tetragonal C24H20Si (#114), (110) in-plane biaxial strain of +1%, no out-of-plane cell relaxation by rVV10 (remark: doubtful: the cell isn't fully relaxed) -> electron effective mass m* 1.81 m_0
tetragonal NpCu4Al8 (#139), (001) in-plane biaxial strain of +4.5%, no out-of-plane cell relaxation by PET-OMat-S (machine-learned potential) -> energy relative to the unstrained structure 41.81 meV/atom, mean in-plane stress σ∥ (positive = tensile) 8.738 GPa